DFT results

| compound | space group | case | method | remark | ε(0) |
|---|---|---|---|---|---|
| AlGaSi2O6 | P31m | - | r2SCAN+D3(BJ)-ATM | - | 7.3 |
| Sr4B2O6BrCl | P3m1 | - | r2SCAN+D3(BJ)-ATM | - | 8.4 |
| Na2ZnSiSe4 | I-42m | - | PBEsol | - | 12.5 |
| CaMgPd2O6 | Amm2 | - | r2SCAN+D3(BJ) | - | 18.1 |
| K2MgCdAs2 | P-4m2 | - | PBEsol | doubtful | 15.6 |
| KLi2SbSe3S | Cm | - | r²SCAN | - | 7.9 |
| In3GaAlP5 | Cm | under an applied pressure of 6 GPa | PBEsol | - | 12.2 |
| MgBeZnSe3 | P3m1 | sheared by +1.2% between the [1-100] and [0001] axes | r²SCAN | - | 8.3 |
| ScAlO3 (scandium orthoaluminate) | P21/m | biaxially strained by +3% in the (100) plane, cell otherwise fixed | r²SCAN | - | 11.5 |
| CsHF | C2/m | under an applied pressure of 4.5 GPa | SOGGA | - | 5.9 |
| CaO2 (calcium dioxide) | C2/c | - | r²SCAN | - | 9.0 |
| Rb3SeO4H | P-43m | - | SG4 | - | 6.5 |